DFT results

## potassium lanthanum plutonium oxide (K4La3PuO8) in R-3m
r²SCAN+U results
K 3p orbital occupancy per atom: 5.9
centre of gravity of the occupied K 3p states with respect to the top of the valence band: -14.73 eV
La 5d orbital occupancy per atom: 1.2
centre of gravity of the occupied La 5d states with respect to the top of the valence band: -3.77 eV
La 4f orbital occupancy per atom: 0.2
centre of gravity of the occupied La 4f states with respect to the top of the valence band: -2.95 eV